Simulation summary

formula, space group, case, functional, remark, conduction band minimum below the vacuum level [eV]
tetragonal CaBiS2F, P4/nmm, "2D sheet, 1 layer", HSE06@PBE, -, 3.99
monoclinic Bi2InSbS2Te4, Pm, "2D sheet, 1 layer", LDA, doubtful, 4.63
CdS, -, "(110) film, about 10 Å thick, with Te for the outermost S", HSE06@PBE, -, 3.73
(010) orthorhombic ordered Sn0.5Ge0.5O2 surface, Cmmm, 10.0 Å film, HSE06@PBE, -, 6.32